Q: What does DFT-PBEsol give for Se substituting for I (4-fold site) in CsI3 [Pnma] (1 in 24)?
A: The net magnetic moment of the simulation cell (spin only) is 0.999 Bohr magnetons and the maximum site-projected spin moment is 0.203 Bohr magnetons.

Q: What does PBE+D3(BJ) give for a neutral native fluorine interstitial in FLi₄N [I4₁/a] (24-atom simulation cell)?
A: The net magnetic moment of the simulation cell (spin only) is 1 Bohr magnetons and the maximum site-projected spin moment is 0.111 Bohr magnetons.

Q: What does DFT-r2SCAN give for a carbon-on-nitrogen substitution (next to 3 Si) in Ge₃N₈Si₃ [P6̄] (x_C = 12.5%) (remark: doubtful)?
A: The net magnetic moment of the simulation cell (spin only) is 0.111 Bohr magnetons and the maximum site-projected spin moment is 0.051 Bohr magnetons.

Task: estimate the DFT-PBEsol result for Ag substituting for Ti in TiSi2O6 [C2] (1 in 4).
Answer: net magnetic moment of the simulation cell (spin only) 1 Bohr magnetons and maximum site-projected spin moment 0.142 Bohr magnetons

Q: What does DFT-r2SCAN give for a nickel-on-zinc substitution (site 2 of 2) in CdO₃Zn₂ [P2₁] (1 out of 8)?
A: The net magnetic moment of the simulation cell (spin only) is 2.042 Bohr magnetons and the maximum site-projected spin moment is 1.606 Bohr magnetons.

Q: What does PBE+D3(BJ) give for an antimony-on-selenium substitution in chalcopyrite AgGaSe₂ [I4̄2d] (x_Sb = 25%) (remark: doubtful)?
A: The net magnetic moment of the simulation cell (spin only) is 0.497 Bohr magnetons and the maximum site-projected spin moment is 0.101 Bohr magnetons.

Q: What does DFT-PBE give for an antimony-on-silicon substitution (site 3 of 3) in O₂Si [C2] (1 out of 8)?
A: The net magnetic moment of the simulation cell (spin only) is 1 Bohr magnetons and the maximum site-projected spin moment is 0.194 Bohr magnetons.

Task: estimate the revPBE result for a neutral aluminum-site vacancy (site 1 of 2) in rhombohedral Al₄C₃ [R3̄m] (28-atom simulation cell) (remark: doubtful).
Answer: net magnetic moment of the simulation cell (spin only) 0.998 Bohr magnetons

Q: What does DFT-PBEsol give for a neutral In vacancy in zinc-blende InAs [F-43m] (32-atom cell) (remark: doubtful: the moment doesn't fit the electron count, so bands are partly filled on this k-mesh)?
A: The net magnetic moment of the simulation cell (spin only) is 1.449 Bohr magnetons and the maximum site-projected spin moment is 0.087 Bohr magnetons.

Task: estimate the DFT-PBE result for a neutral lithium-site vacancy in CrLiO₂ [C2/m] (32-atom simulation cell) (remark: doubtful).
Answer: net magnetic moment of the simulation cell (spin only) 0.088 Bohr magnetons and maximum site-projected spin moment 2.602 Bohr magnetons

Task: estimate the RPBE result for a silicon-on-nitrogen substitution (site 1 of 3) in N₅Sc₄Y [R3̄m] (1 out of 15) (remark: doubtful: the moment doesn't fit the electron count, so bands are partly filled on this k-mesh).
Answer: net magnetic moment of the simulation cell (spin only) 0.863 Bohr magnetons and maximum site-projected spin moment 0.357 Bohr magnetons

Q: What does DFT-PBEsol give for a bismuth-on-iron substitution in hercynite (Al₂FeO₄) (1 out of 4)?
A: The net magnetic moment of the simulation cell (spin only) is 3.459 Bohr magnetons and the maximum site-projected spin moment is 2.945 Bohr magnetons.

Task: estimate the DFT (LDA) result for a neutral carbon-site vacancy in smithsonite (CO₃Zn) [R3̄c] (40-atom simulation cell).
Answer: net magnetic moment of the simulation cell (spin only) 3.99 Bohr magnetons and maximum site-projected spin moment 0.932 Bohr magnetons

Task: estimate the DFT-r2SCAN result for a neutral Cu vacancy in CuAlTi2O6 [R3] (40-atom cell).
Answer: net magnetic moment of the simulation cell (spin only) 1 Bohr magnetons and maximum site-projected spin moment 0.292 Bohr magnetons

Q: What does DFT-PBE give for a neutral aluminum-site vacancy (site 3 of 3) in Al₅LiO₈ [Pmna] (28-atom simulation cell)?
A: The net magnetic moment of the simulation cell (spin only) is 3 Bohr magnetons and the maximum site-projected spin moment is 0.512 Bohr magnetons.

Task: estimate the mBJ result for a neutral H interstitial in HfZr2TiO8 [Pm] (24-atom cell).
Answer: net magnetic moment of the simulation cell (spin only) 1 Bohr magnetons and maximum site-projected spin moment 0.803 Bohr magnetons